{"formula": "rhombohedral Cd3Mg4S4Se3", "sg": "No. 160", "case": "biaxially strained by -2.4% in the (11-20) plane", "xc": "GGA-PBEsol", "ΔE vs. the undeformed cell [meV/atom]": 7.496, "avg. in-plane stress (+ = tension) [GPa]": -1.893}
{"formula": "monoclinic InGaAl2P4", "sg": "No. 6", "case": "+4.5% [001]/[100] shear strain", "xc": "GFN1-xTB (tight binding)", "ΔE vs. the undeformed cell [meV/atom]": 4.003, "shearing stress (τ) [GPa]": 1.248}